the reaction cyclo[C(CC)CCHCCHCH]* → cyclo[C(CC)CCCCHCH]* + H* on Ru(10-11) by harmonic transition-state theory on RPBE//rev-vdW-DF2 → log10 of the forward rate constant in s⁻¹ (200 °C) 3.6, log10 of the forward rate constant in s⁻¹ (300 °C) 5.3, log10 of the forward rate constant in s⁻¹ (400 °C) 6.5, log10 of the backward rate constant in s⁻¹ (300 °C, per site at unit coverages) 6.9